Relaxed structures from a DFT study of interstitial B at the 1/2⟨111⟩ 71° mixed dislocation in Ta (Im-3m)

They can include metastable forms and reference structures, such as a clean host or a free molecule. Learned potentials proposed many of the starting structures, and made any amorphous part.

The defect in the dipole's cell (BTa414), relaxed in PBEsol with the first 222 atoms held:
415
Lattice="30.8487 0 -0.4737 1.2608 27.9065 0.4453 0 0 8.5265" pbc="T T T"
Ta 30.353 10.195 -0.191
Ta 22.396 5.496 -0.124
Ta 30.56 5.538 -0.113
Ta 26.447 7.771 -0.126
Ta 18.468 7.927 -0.065
Ta 22.48 10.155 -0.084
Ta 14.782 10.532 0.032
Ta 7.152 10.682 0.148
Ta 10.999 13.112 0.087
Ta 7.092 15.407 0.147
Ta 3.541 8.005 0.234
Ta 10.897 8.396 0.165
Ta 3.28 12.8 0.208
Ta 4.018 3.467 0.433
Ta 8.194 5.916 0.442
Ta 8.321 1.388 0.553
Ta 12.544 3.618 0.685
Ta 25.112 5.465 0.83
Ta 16.938 5.655 0.817
Ta 29.119 7.811 0.797
Ta 25.105 10.104 0.831
Ta 29.246 3.231 0.864
Ta 21.11 7.844 0.857
Ta 17.312 10.373 0.935
Ta 13.34 8.198 1.018
Ta 13.573 13.009 0.996
Ta 9.647 20.142 1.04
Ta 5.534 22.376 1.026
Ta 9.606 24.735 1.019
Ta 5.402 26.893 0.951
Ta 6.077 8.172 1.098
Ta 9.707 10.812 1.052
Ta 5.829 12.969 1.112
Ta 9.69 15.467 1.05
Ta 5.74 17.719 1.105
Ta 2.086 10.318 1.183
Ta 1.963 15.114 1.179
Ta 2.459 5.63 1.303
Ta 2.677 1.157 1.415
Ta 6.875 3.611 1.431
Ta 11.108 1.388 1.567
Ta 15.388 3.482 1.689
Ta 11.217 5.923 1.664
Ta 27.736 10.117 1.745
Ta 27.831 5.48 1.782
Ta 19.676 5.563 1.765
Ta 23.771 7.785 1.788
Ta 19.88 10.25 1.843
Ta 15.867 8.04 1.885
Ta 8.526 8.387 1.937
Ta 16.119 12.861 1.906
Ta 4.061 24.584 1.924
Ta 8.203 26.988 1.936
Ta 12.26 10.707 1.957
Ta 8.401 13.1 2.016
Ta 12.291 15.434 1.957
Ta 8.356 17.796 2.011
Ta 4.319 20.026 2.043
Ta 8.263 22.433 1.974
Ta 12.353 24.729 1.994
Ta 4.626 10.489 2.079
Ta 0.728 12.636 2.148
Ta 4.515 15.278 2.082
Ta 0.925 7.888 2.187
Ta 1.184 3.33 2.306
Ta 5.258 5.752 2.266
Ta 5.515 1.293 2.397
Ta 9.711 3.66 2.478
Ta 22.396 5.496 2.718
Ta 30.56 5.538 2.73
Ta 14.147 5.773 2.69
Ta 26.447 7.771 2.716
Ta 30.353 10.195 2.651
Ta 18.468 7.927 2.778
Ta 22.48 10.155 2.758
Ta 14.782 10.532 2.874
Ta 10.998 13.112 2.929
Ta 10.988 17.809 2.925
Ta 10.982 22.448 2.926
Ta 6.848 24.683 2.892
Ta 10.978 27.022 2.926
Ta 10.897 8.396 3.007
Ta 7.152 10.682 2.99
Ta 7.092 15.407 2.989
Ta 6.974 20.103 2.959
Ta 3.541 8.005 3.076
Ta 3.28 12.8 3.051
Ta 4.018 3.467 3.275
Ta 8.194 5.916 3.284
Ta 8.321 1.388 3.396
Ta 12.544 3.618 3.527
Ta 29.119 7.81 3.639
Ta 29.246 3.231 3.706
Ta 25.112 5.465 3.672
Ta 16.938 5.655 3.659
Ta 21.11 7.844 3.699
Ta 25.105 10.104 3.673
Ta 17.312 10.373 3.777
Ta 13.573 13.009 3.838
Ta 5.402 26.893 3.793
Ta 6.078 8.172 3.94
Ta 13.341 8.199 3.86
Ta 9.707 10.812 3.894
Ta 9.69 15.466 3.893
Ta 5.74 17.719 3.947
Ta 9.647 20.142 3.882
Ta 5.534 22.376 3.869
Ta 9.606 24.735 3.861
Ta 2.086 10.318 4.026
Ta 5.829 12.969 3.954
Ta 1.963 15.114 4.021
Ta 2.459 5.63 4.145
Ta 2.677 1.157 4.257
Ta 6.875 3.611 4.273
Ta 11.108 1.388 4.409
Ta 15.388 3.482 4.531
Ta 11.216 5.923 4.506
Ta 27.831 5.48 4.624
Ta 19.676 5.563 4.607
Ta 23.771 7.785 4.63
Ta 27.736 10.117 4.587
Ta 15.867 8.04 4.727
Ta 19.88 10.25 4.685
Ta 16.119 12.861 4.748
Ta 8.527 8.387 4.779
Ta 12.26 10.707 4.799
Ta 12.291 15.434 4.799
Ta 8.263 22.433 4.816
Ta 4.061 24.584 4.767
Ta 12.353 24.729 4.836
Ta 8.203 26.988 4.778
Ta 4.626 10.489 4.921
Ta 8.401 13.1 4.858
Ta 4.515 15.278 4.924
Ta 8.356 17.796 4.853
Ta 4.319 20.026 4.885
Ta 0.925 7.888 5.029
Ta 0.728 12.636 4.99
Ta 1.184 3.33 5.148
Ta 5.258 5.752 5.108
Ta 5.515 1.293 5.239
Ta 9.711 3.66 5.32
Ta 14.147 5.773 5.532
Ta 30.353 10.195 5.493
Ta 22.396 5.496 5.561
Ta 30.56 5.538 5.572
Ta 26.447 7.771 5.558
Ta 18.468 7.927 5.62
Ta 22.48 10.155 5.601
Ta 14.782 10.532 5.716
Ta 6.848 24.683 5.734
Ta 10.897 8.396 5.849
Ta 7.152 10.682 5.833
Ta 10.999 13.113 5.771
Ta 7.092 15.407 5.831
Ta 10.988 17.809 5.767
Ta 6.974 20.103 5.801
Ta 10.982 22.448 5.768
Ta 10.978 27.022 5.768
Ta 3.541 8.005 5.918
Ta 3.28 12.8 5.893
Ta 4.018 3.467 6.117
Ta 8.194 5.916 6.127
Ta 8.321 1.388 6.238
Ta 12.544 3.618 6.369
Ta 29.246 3.231 6.548
Ta 25.112 5.465 6.514
Ta 16.938 5.655 6.501
Ta 21.11 7.843 6.541
Ta 29.119 7.811 6.482
Ta 25.105 10.104 6.515
Ta 17.312 10.373 6.619
Ta 5.402 26.893 6.635
Ta 13.341 8.198 6.702
Ta 9.707 10.812 6.736
Ta 13.573 13.009 6.68
Ta 9.69 15.467 6.735
Ta 9.647 20.142 6.724
Ta 5.534 22.376 6.711
Ta 9.606 24.735 6.703
Ta 6.077 8.172 6.782
Ta 5.829 12.969 6.796
Ta 5.74 17.719 6.789
Ta 2.086 10.318 6.868
Ta 1.963 15.114 6.864
Ta 2.459 5.63 6.987
Ta 2.677 1.157 7.099
Ta 6.875 3.611 7.115
Ta 11.108 1.388 7.251
Ta 11.217 5.923 7.347
Ta 15.388 3.482 7.373
Ta 19.676 5.563 7.45
Ta 27.736 10.117 7.43
Ta 27.831 5.48 7.467
Ta 23.771 7.785 7.473
Ta 19.88 10.25 7.527
Ta 15.867 8.04 7.57
Ta 8.527 8.387 7.621
Ta 12.26 10.707 7.641
Ta 16.119 12.861 7.591
Ta 12.291 15.434 7.642
Ta 4.061 24.584 7.609
Ta 8.203 26.988 7.62
Ta 8.401 13.1 7.7
Ta 8.356 17.796 7.695
Ta 4.319 20.026 7.727
Ta 8.263 22.433 7.659
Ta 12.353 24.729 7.678
Ta 4.626 10.49 7.763
Ta 0.728 12.636 7.832
Ta 4.515 15.278 7.767
Ta 0.925 7.888 7.871
Ta 1.184 3.33 7.99
Ta 5.258 5.752 7.95
Ta 5.515 1.293 8.081
Ta 9.712 3.66 8.162
Ta 14.147 5.772 8.374
Ta 10.988 17.809 8.61
Ta 6.974 20.103 8.643
Ta 10.982 22.448 8.611
Ta 6.848 24.683 8.577
Ta 10.978 27.022 8.611
Ta 18.213 3.345 -0.177
Ta 30.261 14.948 -0.209
Ta 22.341 0.918 -0.147
Ta 26.485 3.181 -0.1
Ta 26.403 12.45 -0.145
Ta 22.517 14.888 -0.094
Ta 30.699 1.031 -0.036
Ta 18.657 12.703 -0.024
Ta 14.867 15.328 0.033
Ta 19.077 22.252 0.125
Ta 19.377 26.74 0.225
B 23.585 21.719 0.272
Ta 23.59 24.139 0.272
Ta 27.787 26.541 0.373
Ta 28.085 22.021 0.493
Ta 16.738 1.161 0.718
Ta 28.929 17.244 0.738
Ta 25.105 19.573 0.713
Ta 25.106 0.888 0.837
Ta 20.986 3.241 0.796
Ta 29.001 12.51 0.761
Ta 25.097 14.809 0.808
Ta 21.22 12.573 0.885
Ta 17.421 15.19 0.945
Ta 21.271 17.324 0.889
Ta 13.602 17.755 1.002
Ta 17.583 19.98 0.997
Ta 13.69 22.42 1.044
Ta 1.257 24.465 0.955
Ta 1.701 19.902 1.137
Ta 17.864 24.577 1.127
Ta 13.749 26.987 1.083
Ta 22.207 26.587 1.204
Ta 21.686 22.14 1.29
Ta 26.443 24.263 1.293
Ta 30.601 26.642 1.366
Ta 30.879 22.167 1.487
Ta 19.561 1.024 1.704
Ta 27.689 14.823 1.72
Ta 31.456 17.428 1.662
Ta 27.888 0.932 1.827
Ta 23.736 3.179 1.767
Ta 23.806 12.479 1.791
Ta 23.817 17.219 1.761
Ta 27.518 19.55 1.754
Ta 19.967 15.031 1.852
Ta 16.193 17.655 1.92
Ta 20.151 19.817 1.903
Ta 12.313 20.128 1.97
Ta 16.393 22.357 2.014
Ta 24.905 22.036 2.137
Ta 16.538 26.893 2.079
Ta 20.658 24.486 2.162
Ta 24.981 26.509 2.201
Ta 29.259 24.325 2.331
Ta 13.907 1.298 2.574
Ta 30.259 14.951 2.632
Ta 29.989 19.754 2.614
Ta 22.344 0.918 2.691
Ta 26.484 3.179 2.741
Ta 18.214 3.344 2.665
Ta 26.404 12.453 2.696
Ta 22.522 14.898 2.748
Ta 26.38 17.121 2.662
Ta 22.717 19.723 2.714
Ta 30.696 1.027 2.806
Ta 18.659 12.706 2.818
Ta 18.757 17.52 2.834
Ta 2.58 26.764 2.818
Ta 14.867 15.329 2.875
Ta 14.965 20.067 2.908
Ta 2.797 22.28 2.926
Ta 3.153 17.594 3.041
Ta 19.121 22.254 2.991
Ta 15.098 24.677 2.979
Ta 23.54 24.29 3.131
Ta 19.361 26.761 3.072
Ta 27.773 26.534 3.209
Ta 27.981 22.019 3.318
Ta 16.735 1.163 3.563
Ta 20.989 3.24 3.639
Ta 29.001 12.51 3.603
Ta 25.096 14.807 3.65
Ta 28.929 17.246 3.577
Ta 25.168 19.515 3.552
Ta 25.112 0.895 3.681
Ta 21.221 12.573 3.726
Ta 21.295 17.359 3.728
Ta 17.422 15.19 3.786
Ta 13.604 17.755 3.845
Ta 17.594 19.977 3.842
Ta 1.253 24.457 3.799
Ta 13.696 22.42 3.887
Ta 13.749 26.986 3.926
Ta 1.695 19.904 3.975
Ta 21.944 22.134 4.046
Ta 17.878 24.571 3.976
Ta 26.413 24.251 4.121
Ta 22.195 26.603 4.061
Ta 30.594 26.633 4.205
Ta 30.872 22.163 4.333
Ta 19.557 1.024 4.55
Ta 31.458 17.425 4.502
Ta 23.737 3.182 4.61
Ta 23.806 12.478 4.632
Ta 27.692 14.821 4.563
Ta 23.83 17.187 4.607
Ta 27.546 19.552 4.614
Ta 27.894 0.935 4.667
Ta 19.965 15.033 4.692
Ta 20.185 19.843 4.735
Ta 16.2 17.659 4.764
Ta 12.317 20.128 4.812
Ta 16.414 22.353 4.85
Ta 24.918 21.985 4.915
Ta 16.548 26.887 4.926
Ta 20.715 24.423 4.987
Ta 24.994 26.516 5.052
Ta 29.271 24.323 5.169
Ta 13.91 1.294 5.415
Ta 22.343 0.914 5.536
Ta 18.213 3.343 5.508
Ta 26.405 12.448 5.539
Ta 30.261 14.949 5.476
Ta 26.386 17.107 5.506
Ta 22.706 19.648 5.536
Ta 30.012 19.74 5.457
Ta 30.699 1.03 5.647
Ta 26.483 3.178 5.584
Ta 22.517 14.89 5.587
Ta 18.659 12.708 5.661
Ta 14.868 15.33 5.716
Ta 18.762 17.522 5.674
Ta 14.971 20.07 5.748
Ta 2.582 26.765 5.659
Ta 2.799 22.28 5.766
Ta 19.168 22.253 5.827
Ta 15.106 24.671 5.819
Ta 3.155 17.593 5.883
Ta 19.386 26.738 5.919
Ta 23.602 24.273 5.957
Ta 27.798 26.556 6.05
Ta 28.047 22.013 6.151
Ta 16.742 1.156 6.405
Ta 29.001 12.511 6.446
Ta 28.934 17.239 6.421
Ta 25.164 19.49 6.384
Ta 25.108 0.894 6.525
Ta 20.989 3.237 6.481
Ta 25.096 14.801 6.493
Ta 21.221 12.57 6.567
Ta 17.423 15.193 6.628
Ta 21.292 17.342 6.57
Ta 1.262 24.46 6.639
Ta 13.604 17.755 6.685
Ta 17.599 19.977 6.678
Ta 13.695 22.42 6.728
Ta 1.704 19.903 6.819
Ta 17.895 24.565 6.812
Ta 13.751 26.985 6.768
Ta 22.091 22.089 6.9
Ta 22.211 26.582 6.912
Ta 26.489 24.333 6.954
Ta 30.61 26.643 7.05
Ta 30.895 22.166 7.172
Ta 31.458 17.426 7.346
Ta 19.566 1.012 7.392
Ta 27.689 14.823 7.409
Ta 23.822 17.175 7.448
Ta 27.894 0.937 7.511
Ta 23.739 3.182 7.452
Ta 23.805 12.476 7.476
Ta 19.964 15.028 7.532
Ta 27.543 19.541 7.457
Ta 16.193 17.654 7.605
Ta 20.163 19.853 7.573
Ta 25.429 21.98 7.65
Ta 12.316 20.128 7.653
Ta 16.403 22.355 7.691
Ta 20.727 24.398 7.815
Ta 16.547 26.888 7.765
Ta 24.979 26.511 7.907
Ta 29.299 24.338 8.016
Ta 13.909 1.296 8.257
Ta 30.01 19.749 8.301
Ta 26.373 17.126 8.357
Ta 22.642 19.633 8.399
Ta 18.749 17.519 8.511
Ta 2.582 26.767 8.502
Ta 14.966 20.067 8.59
Ta 2.801 22.281 8.61
Ta 3.155 17.593 8.724
Ta 15.102 24.677 8.663

The defect in the dipole's cell (BTa414), relaxed in PBEsol with the first 222 atoms held:
415
Lattice="30.8487 0 -0.4737 1.2608 27.9065 0.4453 0 0 8.5265" pbc="T T T"
Ta 30.353 10.195 -0.191
Ta 22.396 5.496 -0.124
Ta 30.56 5.538 -0.113
Ta 26.447 7.771 -0.126
Ta 18.468 7.927 -0.065
Ta 30.692 1.021 -0.037
Ta 14.782 10.532 0.032
Ta 7.152 10.682 0.148
Ta 10.999 13.112 0.087
Ta 7.092 15.407 0.147
Ta 3.541 8.005 0.234
Ta 10.897 8.396 0.165
Ta 3.28 12.8 0.208
Ta 4.018 3.467 0.433
Ta 8.194 5.916 0.442
Ta 8.321 1.388 0.553
Ta 12.544 3.618 0.685
Ta 25.112 5.465 0.83
Ta 16.938 5.655 0.817
Ta 29.119 7.811 0.797
Ta 29.246 3.231 0.864
Ta 21.11 7.844 0.857
Ta 17.312 10.373 0.935
Ta 13.34 8.198 1.018
Ta 13.573 13.009 0.996
Ta 9.647 20.142 1.04
Ta 5.534 22.376 1.026
Ta 9.606 24.735 1.019
Ta 5.402 26.893 0.951
Ta 6.077 8.172 1.098
Ta 9.707 10.812 1.052
Ta 5.829 12.969 1.112
Ta 9.69 15.467 1.05
Ta 5.74 17.719 1.105
Ta 13.751 26.983 1.077
Ta 2.086 10.318 1.183
Ta 2.459 5.63 1.303
Ta 2.677 1.157 1.415
Ta 6.875 3.611 1.431
Ta 11.108 1.388 1.567
Ta 15.388 3.482 1.689
Ta 11.217 5.923 1.664
Ta 27.736 10.117 1.745
Ta 27.831 5.48 1.782
Ta 19.676 5.563 1.765
Ta 23.771 7.785 1.788
Ta 19.88 10.25 1.843
Ta 15.867 8.04 1.885
Ta 8.526 8.387 1.937
Ta 4.061 24.584 1.924
Ta 8.203 26.988 1.936
Ta 12.26 10.707 1.957
Ta 8.401 13.1 2.016
Ta 12.291 15.434 1.957
Ta 8.356 17.796 2.011
Ta 4.319 20.026 2.043
Ta 12.322 20.127 1.968
Ta 8.263 22.433 1.974
Ta 12.353 24.729 1.994
Ta 4.626 10.489 2.079
Ta 0.728 12.636 2.148
Ta 4.515 15.278 2.082
Ta 0.925 7.888 2.187
Ta 1.184 3.33 2.306
Ta 5.258 5.752 2.266
Ta 5.515 1.293 2.397
Ta 9.711 3.66 2.478
Ta 13.907 1.295 2.568
Ta 22.396 5.496 2.718
Ta 30.56 5.538 2.73
Ta 14.147 5.773 2.69
Ta 26.447 7.771 2.716
Ta 30.353 10.195 2.651
Ta 30.692 1.021 2.806
Ta 18.468 7.927 2.778
Ta 14.782 10.532 2.874
Ta 10.998 13.112 2.929
Ta 10.988 17.809 2.925
Ta 10.982 22.448 2.926
Ta 6.848 24.683 2.892
Ta 10.978 27.022 2.926
Ta 10.897 8.396 3.007
Ta 7.152 10.682 2.99
Ta 7.092 15.407 2.989
Ta 6.974 20.103 2.959
Ta 3.541 8.005 3.076
Ta 3.28 12.8 3.051
Ta 4.018 3.467 3.275
Ta 8.194 5.916 3.284
Ta 8.321 1.388 3.396
Ta 12.544 3.618 3.527
Ta 29.119 7.81 3.639
Ta 29.246 3.231 3.706
Ta 25.112 5.465 3.672
Ta 16.938 5.655 3.659
Ta 21.11 7.844 3.699
Ta 17.312 10.373 3.777
Ta 13.573 13.009 3.838
Ta 5.402 26.893 3.793
Ta 6.078 8.172 3.94
Ta 13.341 8.199 3.86
Ta 9.707 10.812 3.894
Ta 9.69 15.466 3.893
Ta 5.74 17.719 3.947
Ta 9.647 20.142 3.882
Ta 5.534 22.376 3.869
Ta 9.606 24.735 3.861
Ta 13.751 26.983 3.919
Ta 2.086 10.318 4.026
Ta 5.829 12.969 3.954
Ta 2.459 5.63 4.145
Ta 2.677 1.157 4.257
Ta 6.875 3.611 4.273
Ta 11.108 1.388 4.409
Ta 15.388 3.482 4.531
Ta 11.216 5.923 4.506
Ta 27.831 5.48 4.624
Ta 19.676 5.563 4.607
Ta 23.771 7.785 4.63
Ta 27.736 10.117 4.587
Ta 15.867 8.04 4.727
Ta 19.88 10.25 4.685
Ta 8.527 8.387 4.779
Ta 12.26 10.707 4.799
Ta 12.291 15.434 4.799
Ta 12.322 20.127 4.81
Ta 8.263 22.433 4.816
Ta 4.061 24.584 4.767
Ta 12.353 24.729 4.836
Ta 8.203 26.988 4.778
Ta 4.626 10.489 4.921
Ta 8.401 13.1 4.858
Ta 4.515 15.278 4.924
Ta 8.356 17.796 4.853
Ta 4.319 20.026 4.885
Ta 0.925 7.888 5.029
Ta 0.728 12.636 4.99
Ta 1.184 3.33 5.148
Ta 5.258 5.752 5.108
Ta 5.515 1.293 5.239
Ta 9.711 3.66 5.32
Ta 13.907 1.295 5.41
Ta 14.147 5.773 5.532
Ta 30.353 10.195 5.493
Ta 30.692 1.021 5.648
Ta 22.396 5.496 5.561
Ta 30.56 5.538 5.572
Ta 26.447 7.771 5.558
Ta 18.468 7.927 5.62
Ta 14.782 10.532 5.716
Ta 6.848 24.683 5.734
Ta 10.897 8.396 5.849
Ta 7.152 10.682 5.833
Ta 10.999 13.113 5.771
Ta 7.092 15.407 5.831
Ta 10.988 17.809 5.767
Ta 6.974 20.103 5.801
Ta 10.982 22.448 5.768
Ta 10.978 27.022 5.768
Ta 3.541 8.005 5.918
Ta 3.28 12.8 5.893
Ta 4.018 3.467 6.117
Ta 8.194 5.916 6.127
Ta 8.321 1.388 6.238
Ta 12.544 3.618 6.369
Ta 29.246 3.231 6.548
Ta 25.112 5.465 6.514
Ta 16.938 5.655 6.501
Ta 21.11 7.843 6.541
Ta 29.119 7.811 6.482
Ta 17.312 10.373 6.619
Ta 5.402 26.893 6.635
Ta 13.341 8.198 6.702
Ta 9.707 10.812 6.736
Ta 13.573 13.009 6.68
Ta 9.69 15.467 6.735
Ta 9.647 20.142 6.724
Ta 5.534 22.376 6.711
Ta 9.606 24.735 6.703
Ta 6.077 8.172 6.782
Ta 5.829 12.969 6.796
Ta 5.74 17.719 6.789
Ta 13.751 26.983 6.761
Ta 2.086 10.318 6.868
Ta 2.459 5.63 6.987
Ta 2.677 1.157 7.099
Ta 6.875 3.611 7.115
Ta 11.108 1.388 7.251
Ta 11.217 5.923 7.347
Ta 15.388 3.482 7.373
Ta 19.676 5.563 7.45
Ta 27.736 10.117 7.43
Ta 27.831 5.48 7.467
Ta 23.771 7.785 7.473
Ta 19.88 10.25 7.527
Ta 15.867 8.04 7.57
Ta 8.527 8.387 7.621
Ta 12.26 10.707 7.641
Ta 12.291 15.434 7.642
Ta 4.061 24.584 7.609
Ta 8.203 26.988 7.62
Ta 8.401 13.1 7.7
Ta 8.356 17.796 7.695
Ta 4.319 20.026 7.727
Ta 12.322 20.127 7.653
Ta 8.263 22.433 7.659
Ta 12.353 24.729 7.678
Ta 4.626 10.49 7.763
Ta 0.728 12.636 7.832
Ta 4.515 15.278 7.767
Ta 0.925 7.888 7.871
Ta 1.184 3.33 7.99
Ta 5.258 5.752 7.95
Ta 5.515 1.293 8.081
Ta 9.712 3.66 8.162
Ta 13.907 1.295 8.252
Ta 14.147 5.772 8.374
Ta 10.988 17.809 8.61
Ta 6.974 20.103 8.643
Ta 10.982 22.448 8.611
Ta 6.848 24.683 8.577
Ta 10.978 27.022 8.611
Ta 18.21 3.347 -0.176
Ta 30.266 14.949 -0.202
Ta 22.344 0.934 -0.147
Ta 26.488 3.182 -0.101
Ta 22.48 10.149 -0.087
Ta 26.406 12.441 -0.145
Ta 18.656 12.709 -0.031
Ta 19.147 22.261 0.092
Ta 19.365 26.758 0.219
Ta 23.574 24.321 0.3
Ta 27.785 26.547 0.386
Ta 28.044 22.029 0.53
Ta 16.732 1.162 0.716
Ta 25.115 0.9 0.844
Ta 20.987 3.247 0.796
Ta 25.107 10.099 0.827
Ta 29.003 12.508 0.763
Ta 25.099 14.783 0.81
Ta 28.937 17.243 0.761
Ta 25.172 19.478 0.75
Ta 21.217 12.571 0.879
Ta 17.424 15.195 0.933
Ta 21.295 17.359 0.859
Ta 13.61 17.756 0.996
Ta 17.616 19.985 0.966
Ta 13.697 22.418 1.036
Ta 1.247 24.459 0.962
Ta 21.956 22.145 1.092
Ta 17.886 24.567 1.1
Ta 1.962 15.116 1.179
Ta 1.7 19.91 1.151
Ta 22.195 26.619 1.21
Ta 26.417 24.264 1.332
Ta 30.595 26.634 1.372
Ta 30.867 22.172 1.503
Ta 19.554 1.032 1.704
Ta 27.695 14.814 1.727
Ta 31.46 17.431 1.674
Ta 27.89 0.932 1.829
Ta 23.74 3.186 1.769
Ta 23.804 12.467 1.788
Ta 19.965 15.04 1.838
Ta 23.827 17.173 1.761
Ta 27.544 19.551 1.806
Ta 20.214 19.864 1.842
Ta 16.116 12.859 1.904
Ta 16.207 17.662 1.906
Ta 16.412 22.353 1.985
Ta 20.715 24.432 2.096
Ta 16.544 26.886 2.072
Ta 24.931 21.991 2.187
Ta 24.984 26.528 2.222
Ta 29.246 24.321 2.352
Ta 30.265 14.95 2.64
Ta 30 19.756 2.646
Ta 22.342 0.93 2.696
Ta 26.488 3.181 2.742
Ta 18.21 3.348 2.666
Ta 26.407 12.441 2.696
Ta 22.515 14.881 2.738
Ta 26.386 17.096 2.676
Ta 22.747 19.687 2.671
Ta 22.481 10.149 2.755
Ta 18.656 12.71 2.811
Ta 18.767 17.531 2.803
Ta 2.577 26.762 2.82
Ta 14.869 15.331 2.868
Ta 14.976 20.071 2.893
Ta 2.792 22.282 2.931
Ta 19.154 22.258 2.929
Ta 3.155 17.596 3.045
Ta 15.105 24.671 2.965
Ta 23.558 24.288 3.129
Ta 19.366 26.756 3.06
Ta 27.773 26.534 3.221
Ta 27.937 22.017 3.357
Ta 16.733 1.162 3.557
Ta 20.987 3.244 3.638
Ta 29.004 12.507 3.604
Ta 28.938 17.242 3.6
Ta 25.178 19.475 3.583
Ta 25.113 0.894 3.686
Ta 25.107 10.098 3.669
Ta 21.216 12.567 3.72
Ta 25.096 14.777 3.652
Ta 21.295 17.354 3.697
Ta 17.422 15.193 3.775
Ta 13.607 17.757 3.836
Ta 17.605 19.984 3.807
Ta 1.245 24.455 3.807
Ta 21.927 22.127 3.898
Ta 13.696 22.418 3.878
Ta 17.886 24.57 3.941
Ta 1.963 15.116 4.02
Ta 1.699 19.909 3.992
Ta 22.191 26.615 4.054
Ta 26.401 24.262 4.157
Ta 30.585 26.626 4.212
Ta 30.855 22.168 4.347
Ta 19.554 1.028 4.544
Ta 31.461 17.429 4.514
Ta 23.74 3.184 4.61
Ta 23.802 12.462 4.632
Ta 27.699 14.808 4.569
Ta 23.832 17.131 4.597
Ta 27.89 0.93 4.67
Ta 16.114 12.858 4.747
Ta 19.961 15.036 4.678
Ta 16.2 17.659 4.75
Ta 27.549 19.539 4.655
Ta 20.156 19.865 4.676
Ta 16.403 22.356 4.829
Ta 20.702 24.43 4.935
Ta 16.542 26.888 4.913
Ta 24.892 21.978 4.987
Ta 24.979 26.522 5.065
Ta 29.244 24.311 5.193
Ta 22.343 0.935 5.538
Ta 18.209 3.349 5.508
Ta 26.406 12.437 5.539
Ta 30.267 14.948 5.483
Ta 26.402 17.062 5.514
Ta 22.663 19.575 5.451
Ta 30.006 19.747 5.487
Ta 26.487 3.181 5.583
Ta 22.48 10.148 5.598
Ta 22.511 14.871 5.583
Ta 18.755 17.525 5.646
Ta 18.654 12.708 5.653
Ta 14.868 15.33 5.711
Ta 14.972 20.069 5.738
Ta 2.575 26.76 5.661
Ta 2.791 22.282 5.773
Ta 19.099 22.265 5.769
Ta 15.102 24.672 5.808
Ta 3.155 17.596 5.886
Ta 19.367 26.752 5.899
Ta 23.562 24.301 5.967
Ta 27.78 26.536 6.064
Ta 27.971 22.012 6.192
Ta 16.731 1.163 6.399
Ta 29.005 12.505 6.447
Ta 28.943 17.239 6.443
Ta 25.189 19.399 6.422
Ta 25.114 0.897 6.528
Ta 20.987 3.246 6.481
Ta 25.107 10.097 6.512
Ta 25.096 14.773 6.496
Ta 21.278 17.334 6.549
Ta 21.215 12.566 6.564
Ta 17.421 15.194 6.617
Ta 1.247 24.454 6.647
Ta 13.607 17.757 6.68
Ta 17.605 19.982 6.654
B 23.735 21.029 6.718
Ta 13.693 22.418 6.721
Ta 1.701 19.908 6.835
Ta 21.867 22.175 6.757
Ta 17.878 24.574 6.785
Ta 1.964 15.115 6.863
Ta 22.199 26.618 6.89
Ta 26.426 24.285 6.997
Ta 30.596 26.632 7.054
Ta 30.864 22.167 7.186
Ta 19.555 1.031 7.385
Ta 27.698 14.81 7.415
Ta 31.463 17.428 7.357
Ta 27.891 0.93 7.513
Ta 23.74 3.186 7.454
Ta 23.803 12.463 7.473
Ta 19.962 15.038 7.524
Ta 23.819 17.152 7.451
Ta 27.552 19.548 7.503
Ta 20.19 19.864 7.532
Ta 16.116 12.86 7.589
Ta 16.203 17.66 7.591
Ta 16.411 22.354 7.675
Ta 20.69 24.465 7.796
Ta 16.54 26.888 7.755
Ta 24.989 26.533 7.908
Ta 25.185 22.061 7.99
Ta 29.263 24.33 8.032
Ta 22.738 19.695 8.342
Ta 30.005 19.748 8.33
Ta 22.517 14.88 8.426
Ta 26.385 17.094 8.363
Ta 18.767 17.535 8.491
Ta 2.578 26.762 8.503
Ta 14.869 15.331 8.552
Ta 14.977 20.07 8.579
Ta 2.794 22.283 8.614
Ta 15.103 24.671 8.65
Ta 3.155 17.597 8.73
